bare RuAl(110), Si atom (in C2H7NSi; bonded to H and N, and to 2 Ru and Al of the surface) of reacted SiH3(NMe2) (split into C2H7NSi (on Al and Ru) and 2 × H (on Ru)), coverage 1.00 per nm²
functional: RPBE ΔSCF on r2SCAN+rVV10 geometries
remark: not checked against measurements; other products may be lower
core-level Si 2p3/2 binding-energy shift (relative to Si bonded to 3 H and N in gaseous SiH3(NMe2), after adding the adsorbate-free surface's work function): -2.76 eV

TiN(001)/P4mm-PbTiO₃(001)/TiN(001) capacitor under short-circuit boundary conditions, 16 cation planes thick, ending in TiO2 below and PbO above, rock-salt TiN strained to fit the film, abrupt single-domain model, polarized away from the top interface, at the interface that the polarization points toward
functional: r2SCAN+rVV10
remark: not checked against measurements; the electrode is strained by up to 8.1%
distance between the film's outermost cation plane and the first electrode plane: 2.06 angstrom
buckling Δz of the first electrode plane: 0.27 angstrom
Q_Bader/A of the electrode's nearer half: 2.43 e/nm²
average atoms-in-molecules (AIM) charge q(O) of the film's outermost oxygen: -1.30 e
height of the film's outermost O atom relative to its last cation plane: -0.08 angstrom

gas-phase dissociation EtCOOH⁺ → CH3CH2CO + OH⁺, parent molecule: propionic acid
functional: ωB97M-V//ωB97X-D3(BJ)
remark: not checked against measurements
reaction energy for dissociation at 0 K: 7.39 eV

NiAs-type IrSn
functional: DFT (r2SCAN)
remark: not checked against measurements
ρλ along the a axis at constant λ: 9.97 ×10⁻¹⁶ Ω m²
(ρ₀λ)_c, constant mean free path: 14.6 ×10⁻¹⁶ Ω m²
ρλ averaged over directions at constant λ: 11.1 ×10⁻¹⁶ Ω m²

2H-WSe2 (P63/mmc) with As on 6.25% of the Se sites (2.0×10²¹ cm⁻³), bulk layered crystal, periodic array of neutral dopants, at the undoped r2SCAN+rVV10 lattice, no spin-orbit coupling
functional: LAK on r2SCAN+rVV10 geometries
remark: not checked against measurements
energy of the conduction valley at 0.25 of the way from K to H relative to the band edge (undoped host): 0.263 eV
change on doping in the energy of the conduction valley at 0.25 of the way from K to H relative to the band edge: -0.011 eV
depth of the valence valley at K below the valence band edge (undoped host): 0.223 eV
change on doping in the depth of the valence valley at K below the valence band edge: 0.113 eV

H interstitial near the nitrided SiO₂/4H-SiC interface on the polar faces, 4.9 Å into the 4H-SiC from interface 1, the Si face, (0001), of 4H-SiC against nitrided SiO2, bonded to 1 C + 1 Si at charge +1, bonded to 4 Si at charge -1
functional: hybrid DFT (HSE06)
remark: one site in one model; shallow levels aren't counted; its depth differs with its charge
most stable defect charge state at the valence-band edge of 4H-SiC: 1 e
lowest-formation-energy charge state at the 4H-SiC conduction band minimum: -1 e

interstitial C at the Σ3 (112)[1-10] symmetric tilt grain boundary in fluorite CoSi2, 0.96 solute atoms per nm²
functional: r2SCAN + Landauer transport
remark: this method missed its lab check on pure metals' clean boundaries; may not be converged
change in specific resistance relative to the clean grain boundary: 0.060 fΩ m²
specific resistance: 1.76 fΩ m²
mean electron reflectivity: 58.8 %
Landauer conductance per unit area: 0.3338 ×10¹⁵ S/m²

the Nb adatom on Si-terminated C40 NbSi2(10-11), top atoms shifted to the lowest form found in the cut's own cell
functional: DFT (r2SCAN)
remark: this method missed its lab check on pure metals' adatoms; its lowest form is Nb on Si's site plus Si adatom; a lower path may exist; uses lower magnetic states in which it wasn't relaxed; this form of the face wouldn't be stable in equilibrium
E_TS − E(lowest metastable state) on the migration path across [010]: 1.72 eV